First-principles data

LiBiO₂ (Cc, #9); hybrid DFT (HSE06); theoretical smallest direct band-gap energy Eg,dir 1.88 eV
LuScCm₂O₆ (C2/m, #12); hybrid DFT (HSE06); theoretical smallest direct band-gap energy Eg,dir 3.92 eV
pseudobrookite-type magnesium dititanate; r²SCANh; theoretical smallest direct band-gap energy Eg,dir 4.24 eV; ρ 3.69 g/cm³; energy above the convex hull of competing phases -2 meV atom⁻¹; vs observed: band gap 3.4 eV (pseudobrookite), density 3.58 g/cm³
Sr₃BiI₃ (R-3c, #167); hybrid DFT (HSE06); theoretical smallest direct band-gap energy Eg,dir 1.07 eV
Cs₄Hg₂Pb₉ (I4mm, #107); hybrid DFT (HSE06); theoretical smallest direct band-gap energy Eg,dir 0.93 eV
Cu₃PtTe₂I₃ (P3m1, #156); hybrid DFT (HSE06); theoretical smallest direct band-gap energy Eg,dir 1.02 eV
lithium metasilicate (Li₂SiO₃) (Cmc2₁, #36); hybrid DFT (HSE06); theoretical smallest direct band-gap energy Eg,dir 7.50 eV
LuZnAsO (P4/nmm, #129); hybrid DFT (HSE06); theoretical smallest direct band-gap energy Eg,dir 1.71 eV; ρ 8.18 g/cm³
Na(HF)2F·H2O (C2/m); hybrid DFT (HSE06); theoretical smallest direct band-gap energy Eg,dir 7.97 eV
Ba₂LaTaO₆ (C2/m, #12); hybrid DFT (HSE06); theoretical smallest direct band-gap energy Eg,dir 5.20 eV
Ca₂ZnAl₂N₄ (P6₃/mmc, #194); hybrid DFT (HSE06); theoretical smallest direct band-gap energy Eg,dir 1.96 eV
Li5CuSe3 (I-4m2); r²SCANh; theoretical smallest direct band-gap energy Eg,dir 3.07 eV; ρ 3.59 g/cm³; energy above the convex hull of competing phases 9 meV atom⁻¹
ZrSe2S (P21/m); hybrid DFT (HSE06); theoretical smallest direct band-gap energy Eg,dir 1.59 eV
rock-salt SrS (Fm-3m); hybrid DFT (HSE06); theoretical smallest direct band-gap energy Eg,dir 3.96 eV; vs observed: smallest direct gap 4.83 eV (NaCl structure, 2 K, at X)
Pb₂MgBr₂F₄ (P4mm, #99); hybrid DFT (HSE06); theoretical smallest direct band-gap energy Eg,dir 4.51 eV
SbOF₃ (P-1, #2); r²SCAN+D4; theoretical smallest direct band-gap energy Eg,dir 3.76 eV